Task: estimate the PBEsol result for vanadium incorporated on the germanium sublattice in orthorhombic magnesium germanium nitride (1 of 8 replaced).
Answer: substitution energy -0.67 eV

Task: estimate the HSE06 result for cobalt incorporated on the manganese sublattice in Mn₂Ni₅Si [Pbam] (1 of 8 replaced) (remark: doubtful: it includes the strain energy of another functional's geometry).
Answer: substitution energy 0.73 eV

Task: estimate the PBEsol result for aluminum incorporated on the germanium sublattice in Sc₁₀Ge₃Te₃ [P31m] (1 of 9 replaced).
Answer: substitution energy 1.27 eV

Q: What does r2SCAN+D4 give for iodine incorporated on the selenium sublattice in BeSe (beryllium selenide) [P4/nmm] (1 of 16 replaced) (remark: doubtful: it includes the strain energy of another functional's geometry)?
A: The substitution energy is 3.15 eV.

Task: estimate the PET-MAD-S 1.6 (machine-learned potential) result for antimony incorporated on the silicon sublattice (site 1 of 4) in Sn₄Si₄C₃Ge₅ [P1] (1 of 8 replaced).
Answer: substitution energy 0.41 eV

Task: estimate the SevenNet-l3i5 (machine-learned potential) result for F substituting for O in MgLa2YO [P4/mmm] (1 in 6).
Answer: substitution energy 0.32 eV

Q: What does PET-OMat-S (machine-learned potential) give for chlorine incorporated on the boron sublattice in IrB (iridium monoboride) [P-6m2] (1 of 18 replaced)?
A: The substitution energy is 3.52 eV.

Q: What does SCAN give for tin incorporated on the indium sublattice in Y₃InO [Pm-3m] (1 of 8 replaced) (remark: doubtful: it includes the strain energy of another functional's geometry)?
A: The substitution energy is 0.16 eV.

Q: What does PET-OMAD-S (machine-learned potential) give for scandium incorporated on the titanium sublattice in gamma-CuTi-type TiAg (1 of 16 replaced)?
A: The substitution energy is 0.08 eV.

Task: estimate the HSE06 result for Y substituting for Hf in Hf4Ru7Ge6 [Im-3m] (1 in 8).
Answer: substitution energy 0.19 eV

Q: What does MACE-MPA-0 (machine-learned potential) give for molybdenum incorporated on the copper sublattice in CuBS₂ [I-42d] (1 of 10 replaced)?
A: The substitution energy is 2.75 eV.

Task: estimate the SevenNet-l3i5 (machine-learned potential) result for fluorine incorporated on the oxygen sublattice (next to 2 Nb) in NaBa₃Nb₂O₉ [P-3m1] (1 of 18 replaced).
Answer: substitution energy -3.38 eV

Q: What does r²SCAN give for cesium incorporated on the potassium sublattice in Fr₂KAlCl₆ [Fm-3m] (1 of 4 replaced)?
A: The substitution energy is 0.45 eV.

Q: What does r2SCAN+D3(BJ) give for aluminum incorporated on the sulfur sublattice (site 2 of 3) in HfS₃ (hafnium trisulfide) [P2₁/m] (1 of 24 replaced) (remark: doubtful)?
A: The substitution energy is 0.58 eV.

Q: What does PET-OMat-S (machine-learned potential) give for copper incorporated on the gold sublattice in Pd₂AuZn [P4/mmm] (1 of 8 replaced)?
A: The substitution energy is 0.17 eV.

Q: What does PET-OMat-S (machine-learned potential) give for Cu substituting for Zn (next to 3 Hf, 8 Ni and 3 Zn) in HfNi3Zn2 [P-3m1] (1 in 12)?
A: The substitution energy is 0.36 eV.